Compound & Case & Theory & Remark & Adsorption energy for molecular (undissociated) adsorption, negative if favourable [eV] \\
\hline
clean Mo(110) surface & triisobutylaluminium adsorbed on a full inhibitor layer of aniline (bound by aniline → C6H6N* + ½ H2; 2.6 per nm²), 1.54 nm² cell & optB88-vdW//r2SCAN+rVV10 & not checked against measurements & -1.32 \\